LAK ΔSCF on r2SCAN geometries predicts that a Zn atom (neighbours O at 1.92, 1.97 and 2.07 Å; H at 1.61 Å; nearest metal Zn at 2.76 Å; 1.61 Å from the defect) at interstitial H (charge -1; as H on metal; nearest metals Zn at 1.6 Å, Zn at 1.7 Å, Zn at 2.7 Å, Zn at 2.9 Å and Zn at 3.0 Å) in amorphous GaZnO_x (Ga/Zn = 1/5) (remark: not checked against measurements; a learned potential made the glass; usually not the lowest form at this charge; includes a lasting rearrangement of the glass; without the cell's charged background, about 0.2 eV higher per unit of positive charge) has a Zn 2p core-level binding energy shift relative to the Zn average in the defect-free film of 0.35 eV.